First-principles data

We ran HSE06 ΔSCF on r²SCAN+rVV10 geometries on a Ge atom (bonded to 4 I) of gaseous germanium tetraiodide (GeI4) (isolated-molecule calculation) (remark: a 3p hole stands in for the 3d one) and found that its Ge 3d5/2 BE (vs. E_vac, one-point calibration to experiment) is 38.14 eV and its XPS chemical shift of Ge 3d5/2 vs. Ge bonded to 4 H in GeH4(g) is 1.29 eV.